DFT results

H2O on Mo(110) in the presence of preadsorbed Cp (2.3 × 10¹⁴ cm⁻²), 1.75 nm² cell / r²SCAN+rVV10//rev-vdW-DF2 (remark: the same calculation in rev-vdW-DF2 missed its lab check on clean surfaces; the clean surface's cell may differ in width) / E_ads − E_ads(clean surface), positive if weaker: 0.13 eV